{"formula": "Mo1 Te4 Ti1", "sg": "No. 187", "case": "-1.2% biaxial strain in the (0001) plane", "xc": "rVV10", "cell parameter a [Å]": 3.654, "cell length c [Å]": 14.10, "crystallographic density D_x [g/cm3]": 6.663, "mean nearest-neighbour distance [Å]": 2.786, "shortest Te–X distance (X in the first shell) [Å]": 2.779, "maximum first-shell Te–neighbour separation r_max [Å]": 2.794}
{"formula": "Mo2 Se8 Ta1 W1", "sg": "No. 187", "case": "-0.8% biaxial strain in the (0001) plane", "xc": "PBE+D3(BJ)", "cell parameter a [Å]": 3.291, "cell length c [Å]": 25.46, "crystallographic density D_x [g/cm3]": 8.265, "mean nearest-neighbour distance [Å]": 2.542, "shortest Mo–X distance (X in the first shell) [Å]": 2.529, "maximum first-shell Mo–neighbour separation r_max [Å]": 2.530}
{"formula": "Co1 Cu1", "sg": "No. 164", "xc": "GGA-PBE", "cell parameter a [Å]": 2.518, "cell length c [Å]": 8.327, "crystallographic density D_x [g/cm3]": 8.897, "mean nearest-neighbour distance [Å]": 2.467}
{"formula": "TaWSSe3", "sg": "P3m1", "case": "+1.5% biaxial strain in the (0001) plane", "xc": "PBE+D3(BJ)", "cell parameter a [Å]": 3.374, "cell length c [Å]": 12.46, "crystallographic density D_x [g/cm3]": 8.565, "mean nearest-neighbour distance [Å]": 2.532, "shortest Se–X distance (X in the first shell) [Å]": 2.553, "maximum first-shell Se–neighbour separation r_max [Å]": 2.599}
{"formula": "Co1 Fe4 Ni3", "sg": "No. 99", "xc": "GGA-PBEsol", "cell parameter a [Å]": 2.437, "cell length c [Å]": 14.50, "crystallographic density D_x [g/cm3]": 8.840, "mean nearest-neighbour distance [Å]": 2.437, "shortest Fe–X distance (X in the first shell) [Å]": 2.437, "maximum first-shell Fe–neighbour separation r_max [Å]": 2.579}
{"formula": "Ca2 Cr1 Nb1 O6", "sg": "No. 11", "xc": "PBE+U", "cell parameter a [Å]": 5.453, "b-axis length [Å]": 7.841, "cell length c [Å]": 5.612, "conventional unit cell angle β [°]": 90.20}
{"formula": "F2 Ge1 N2 Si1", "sg": "No. 65", "case": "at 1.5 GPa", "xc": "PBE+D3(BJ)", "cell parameter a [Å]": 5.836, "b-axis length [Å]": 7.279, "cell length c [Å]": 2.836, "crystallographic density D_x [g/cm3]": 4.596, "mean nearest-neighbour distance [Å]": 1.873, "maximum first-shell N–neighbour separation r_max [Å]": 1.812}
{"formula": "Nb1 O4 Ta1", "sg": "No. 65", "case": "at 2.5 GPa", "xc": "GGA-PBEsol", "cell parameter a [Å]": 6.951, "b-axis length [Å]": 6.960, "cell length c [Å]": 2.869, "crystallographic density D_x [g/cm3]": 8.083, "mean nearest-neighbour distance [Å]": 2.005, "shortest Nb–X distance (X in the first shell) [Å]": 2.018}
{"formula": "Ga1 In1 O6 Sc2", "sg": "No. 187", "xc": "GGA-PBEsol", "cell parameter a [Å]": 3.402, "cell length c [Å]": 11.87, "crystallographic density D_x [g/cm3]": 5.173, "mean nearest-neighbour distance [Å]": 2.028, "shortest O–X distance (X in the first shell) [Å]": 1.910, "maximum first-shell O–neighbour separation r_max [Å]": 2.182}
{"formula": "LaSc", "sg": "P4/mmm", "case": "+1% biaxial strain in the (001) plane", "xc": "GGA-PBEsol", "cell parameter a [Å]": 3.654, "cell length c [Å]": 4.316, "crystallographic density D_x [g/cm3]": 5.297, "mean nearest-neighbour distance [Å]": 3.367, "shortest La–X distance (X in the first shell) [Å]": 3.367, "maximum first-shell La–neighbour separation r_max [Å]": 3.654}
{"formula": "PtNi3Ge2Si2", "sg": "Pm", "case": "at 6 GPa", "xc": "GGA-PBE", "cell parameter a [Å]": 5.328, "b-axis length [Å]": 3.460, "cell length c [Å]": 5.772, "crystallographic density D_x [g/cm3]": 8.937, "mean nearest-neighbour distance [Å]": 2.331, "shortest Pt–X distance (X in the first shell) [Å]": 2.358}
{"formula": "SnSi3O8", "sg": "P2/m", "xc": "GGA-PBE", "cell parameter a [Å]": 4.352, "b-axis length [Å]": 2.830, "cell length c [Å]": 8.853, "crystallographic density D_x [g/cm3]": 5.040, "mean nearest-neighbour distance [Å]": 1.829, "conventional unit cell angle β [°]": 90.35}
{"formula": "Ge2 Pb2 Se3 Te3", "sg": "No. 8", "case": "+1.5% biaxial strain in the (001) plane", "xc": "rVV10", "cell parameter a [Å]": 19.92, "b-axis length [Å]": 4.271, "cell length c [Å]": 7.262, "crystallographic density D_x [g/cm3]": 6.570, "mean nearest-neighbour distance [Å]": 2.833, "shortest Te–X distance (X in the first shell) [Å]": 2.790}
{"formula": "As2 In5 P1 Sb2", "sg": "No. 160", "case": "+1.5% biaxial strain in the (0001) plane", "xc": "GGA-PBE", "cell parameter a [Å]": 4.537, "cell length c [Å]": 54.42, "crystallographic density D_x [g/cm3]": 5.127, "mean nearest-neighbour distance [Å]": 2.699, "shortest As–X distance (X in the first shell) [Å]": 2.672, "maximum first-shell As–neighbour separation r_max [Å]": 2.745}
{"formula": "Br3 Li6 N1", "sg": "No. 87", "xc": "GGA-PBE", "cell parameter a [Å]": 6.354, "cell length c [Å]": 8.919, "crystallographic density D_x [g/cm3]": 2.724, "mean nearest-neighbour distance [Å]": 2.148}
{"formula": "Al1 In1 Mg1 O4", "sg": "No. 74", "case": "-1.5% biaxial strain in the (001) plane", "xc": "r²SCAN", "cell parameter a [Å]": 5.832, "b-axis length [Å]": 6.035, "cell length c [Å]": 8.722, "crystallographic density D_x [g/cm3]": 4.979, "mean nearest-neighbour distance [Å]": 1.969, "shortest Al–X distance (X in the first shell) [Å]": 1.922}
{"formula": "Sr2HfTiO6", "sg": "Amm2", "xc": "GGA-PBEsol", "cell parameter a [Å]": 7.920, "b-axis length [Å]": 5.695, "cell length c [Å]": 5.738, "crystallographic density D_x [g/cm3]": 6.385, "mean nearest-neighbour distance [Å]": 2.072, "shortest Sr–X distance (X in the first shell) [Å]": 2.646}
{"formula": "Ag", "sg": "No. 225", "xc": "GGA-PBE", "cell parameter a [Å]": 4.147, "crystallographic density D_x [g/cm3]": 10.04, "mean nearest-neighbour distance [Å]": 2.933, "shortest Ag–X distance (X in the first shell) [Å]": 2.933, "maximum first-shell Ag–neighbour separation r_max [Å]": 2.933, "lab value": "a = 4.08 Å, density 10.49 g/cm³ (at STP)"}
{"formula": "Fe1 Mn1 Ni2", "sg": "No. 12", "case": "+1% uniaxial strain along [100]", "xc": "GGA-PBE", "remark": "not the ground state", "cell parameter a [Å]": 8.488, "b-axis length [Å]": 2.504, "cell length c [Å]": 4.334, "crystallographic density D_x [g/cm3]": 8.359, "mean nearest-neighbour distance [Å]": 2.499, "shortest Mn–X distance (X in the first shell) [Å]": 2.503}
{"formula": "Cs1 I6 Rb1 Sn1", "sg": "No. 216", "case": "-0.75% biaxial strain in the (111) plane", "xc": "GGA-PBEsol", "cell parameter a [Å]": 11.46, "crystallographic density D_x [g/cm3]": 4.843, "mean nearest-neighbour distance [Å]": 3.126, "shortest Sn–X distance (X in the first shell) [Å]": 2.865, "maximum first-shell Sn–neighbour separation r_max [Å]": 2.865, "ε_⊥ (normal to the (111) plane) [%]": 0.444}
{"formula": "Al1 V3", "sg": "No. 223", "case": "spins ferromagnetic", "xc": "GGA-PBE", "cell parameter a [Å]": 4.815, "crystallographic density D_x [g/cm3]": 5.348, "mean nearest-neighbour distance [Å]": 2.479, "lab value": "Al1 V3 (A15, Pm-3n): a = 4.829 Å"}
{"formula": "Hg2 Se1 Te1", "sg": "No. 115", "case": "-3% uniaxial strain along [001]", "xc": "GGA-PBE", "cell parameter a [Å]": 4.632, "cell length c [Å]": 6.245, "crystallographic density D_x [g/cm3]": 7.533, "mean nearest-neighbour distance [Å]": 2.769, "shortest Hg–X distance (X in the first shell) [Å]": 2.743, "maximum first-shell Hg–neighbour separation r_max [Å]": 2.845}
{"formula": "As3 Sb1", "sg": "No. 6", "case": "-0.8% uniaxial strain along [001]", "xc": "GGA-PBEsol", "cell parameter a [Å]": 4.153, "b-axis length [Å]": 3.929, "cell length c [Å]": 5.692, "crystallographic density D_x [g/cm3]": 6.214, "mean nearest-neighbour distance [Å]": 2.583, "shortest Sb–X distance (X in the first shell) [Å]": 2.711}
{"formula": "Mg1 O4 Zn3", "sg": "No. 6", "case": "-0.75% biaxial strain in the (010) plane", "xc": "r²SCAN", "cell parameter a [Å]": 5.531, "b-axis length [Å]": 3.252, "cell length c [Å]": 10.62, "crystallographic density D_x [g/cm3]": 5.026, "mean nearest-neighbour distance [Å]": 1.963, "shortest Mg–X distance (X in the first shell) [Å]": 1.953}